Simulation summary

compound; symmetry; system; theory; remark; result
AgBiSCl2(100); #63; 8.0 Å thick film; PBEsol; -; "mean nearest-neighbour distance 2.572 Å; geometric slab thickness excluding atomic radii 6.709 Å; shortest interatomic distance d_min 2.405 Å"
delafossite LaCuO2(11-20); -; 7.6 Å thick film; PBEsol; -; "mean nearest-neighbour distance 1.920 Å; geometric slab thickness excluding atomic radii 5.441 Å; shortest interatomic distance d_min 1.789 Å"
Ga2AlAs2Sb(100); #31; 8.2 Å thick film; PBEsol; -; "mean nearest-neighbour distance 2.480 Å; geometric slab thickness excluding atomic radii 6.980 Å; shortest interatomic distance d_min 2.436 Å"
HfTiGe2Si2(110); #22; 6.5 Å thick film; PBEsol; -; "mean nearest-neighbour distance 2.490 Å; geometric slab thickness excluding atomic radii 6.091 Å; shortest interatomic distance d_min 2.433 Å"
PdPtS2 (palladium platinum sulfide); #10; (100)-oriented surface, 9.2 Å thick film; PBE; -; "mean nearest-neighbour distance 2.300 Å; geometric slab thickness excluding atomic radii 7.502 Å; shortest interatomic distance d_min 2.267 Å"
TaSSe; #186; nanosheet, 3 ML; PBE+D3(BJ); -; "mean nearest-neighbour distance 2.511 Å; thickness between the outermost atoms 15.65 Å; avg. interlayer spacing 6.199 Å"
intermetallic CuAl(110); #123; 6.2 Å thick film; PBE; -; "mean nearest-neighbour distance 2.595 Å; geometric slab thickness excluding atomic radii 4.130 Å; shortest interatomic distance d_min 2.560 Å"
MoPb2; P6422; (0001) surface, 7.6 Å film; PBEsol; -; "mean nearest-neighbour distance 2.763 Å; geometric slab thickness excluding atomic radii 5.740 Å; shortest interatomic distance d_min 2.419 Å"
intermetallic CuSn4(110); #68; 8.3 Å thick film; PBEsol; -; "mean nearest-neighbour distance 2.654 Å; geometric slab thickness excluding atomic radii 7.113 Å; shortest interatomic distance d_min 2.629 Å"
intermetallic NiFe(10-10); #166; 3.6 Å thick film; PBEsol; -; "mean nearest-neighbour distance 2.381 Å; geometric slab thickness excluding atomic radii 2.681 Å; shortest interatomic distance d_min 2.371 Å"
Pb5S4Se(100); #12; 6.2 Å thick film; r²SCAN; -; "mean nearest-neighbour distance 2.727 Å; geometric slab thickness excluding atomic radii 4.810 Å; shortest interatomic distance d_min 2.691 Å"
NbMoAs2; P21/m; (010) surface, 5.2 Å film; PBE; -; "mean nearest-neighbour distance 2.492 Å; geometric slab thickness excluding atomic radii 3.800 Å; shortest interatomic distance d_min 2.363 Å"
CoPtGeSi(100); #4; 9.6 Å thick film; PBE; -; "mean nearest-neighbour distance 2.383 Å; geometric slab thickness excluding atomic radii 7.994 Å; shortest interatomic distance d_min 2.325 Å"
Ga3As2Sb; Imm2; (010) surface, 18.5 Å film; PBEsol; -; "mean nearest-neighbour distance 2.492 Å; geometric slab thickness excluding atomic radii 17.01 Å; shortest interatomic distance d_min 2.463 Å"
A-type Y2O3; P-3m1; (11-20) surface, 9.2 Å film; PBE; -; "mean nearest-neighbour distance 2.208 Å; geometric slab thickness excluding atomic radii 7.601 Å; shortest interatomic distance d_min 2.107 Å"
Hf2Zr3N5; Immm; (010) surface, 9.1 Å film; PBEsol; -; "mean nearest-neighbour distance 2.190 Å; geometric slab thickness excluding atomic radii 7.015 Å; shortest interatomic distance d_min 2.108 Å"
Ga2AlN3 (gallium aluminum nitride); #44; (010)-oriented surface, 18.9 Å thick film; PBEsol; -; "mean nearest-neighbour distance 1.896 Å; geometric slab thickness excluding atomic radii 17.30 Å; shortest interatomic distance d_min 1.838 Å"
Ba2GeSi; -; film, in (010) orientation,, ~8 Å thick, indexed on the ordered crystal's axes, outermost Si replaced by Sb; PBEsol; -; "mean nearest-neighbour distance 2.996 Å; thickness between the outermost atoms 5.497 Å; distance from a substituent to the closest unsubstituted atom of the slab 2.675 Å"
L10 PdNi; P4/mmm; (110) surface, 5.6 Å film; PBEsol; -; "mean nearest-neighbour distance 2.538 Å; geometric slab thickness excluding atomic radii 3.817 Å; shortest interatomic distance d_min 2.491 Å"
Hf5C2N3(110); #139; 9.1 Å thick film; PBEsol; -; "mean nearest-neighbour distance 2.184 Å; geometric slab thickness excluding atomic radii 6.979 Å; shortest interatomic distance d_min 2.081 Å"
wurtzite-derived ZnSiN2(100); -; 13.2 Å thick film; PBE; -; "mean nearest-neighbour distance 1.786 Å; geometric slab thickness excluding atomic radii 11.71 Å; shortest interatomic distance d_min 1.650 Å"
NbN (niobium nitride); -; film, in (10-10) orientation,, thickness ~8 Å, Hf replacing the outermost Nb atoms; PBE; -; "mean nearest-neighbour distance 2.168 Å; thickness between the outermost atoms 6.595 Å; distance from a substituent to the closest unsubstituted atom of the slab 2.155 Å"
rock-salt HfC(001); #225; 11.5 Å thick film; PBEsol; -; "mean nearest-neighbour distance 2.265 Å; geometric slab thickness excluding atomic radii 9.268 Å; shortest interatomic distance d_min 2.215 Å"
FeS; P4/nmm; sheet, 3 layers; PBE+D3(BJ); doubtful; "mean nearest-neighbour distance 2.170 Å; thickness between the outermost atoms 12.32 Å; avg. interlayer spacing 4.923 Å"
ZrN (zirconium nitride); #194; (10-10)-oriented surface, 11.1 Å thick film; PBE; -; "mean nearest-neighbour distance 2.254 Å; geometric slab thickness excluding atomic radii 9.691 Å; shortest interatomic distance d_min 2.208 Å"
Li2NbBiO6 (lithium niobium bismuth oxide); #148; (11-20)-oriented surface, 10.4 Å thick film; PBEsol; -; "mean nearest-neighbour distance 1.949 Å; geometric slab thickness excluding atomic radii 9.725 Å; shortest interatomic distance d_min 1.770 Å"
SnSb2Te4; R-3m; sheet, 2 layers; r²SCAN+rVV10; -; "mean nearest-neighbour distance 3.058 Å; thickness between the outermost atoms 25.16 Å; avg. interlayer spacing 14.09 Å"
VNbN2 (vanadium niobium nitride); #156; (11-20)-oriented surface, 7.8 Å thick film; PBE; -; "mean nearest-neighbour distance 1.912 Å; geometric slab thickness excluding atomic radii 6.552 Å; shortest interatomic distance d_min 1.833 Å"
TiMo3N2 (titanium molybdenum nitride); #44; (100)-oriented surface, 4.2 Å thick film; PBE; -; "mean nearest-neighbour distance 2.085 Å; geometric slab thickness excluding atomic radii 2.365 Å; shortest interatomic distance d_min 2.046 Å"
Ti2MnCo; P4/mmm; (110) surface, 4.2 Å film; PBEsol; doubtful; "mean nearest-neighbour distance 2.363 Å; geometric slab thickness excluding atomic radii 2.114 Å; shortest interatomic distance d_min 2.362 Å"
Cd3Hg2S3Se2(11-20); #160; 4.3 Å thick film; r²SCAN; -; "mean nearest-neighbour distance 2.493 Å; geometric slab thickness excluding atomic radii 2.779 Å; shortest interatomic distance d_min 2.459 Å"
NaLiO8Cl2(010); #38; 3.4 Å thick film; PBE; -; "mean nearest-neighbour distance 1.594 Å; geometric slab thickness excluding atomic radii 2.389 Å; shortest interatomic distance d_min 1.437 Å"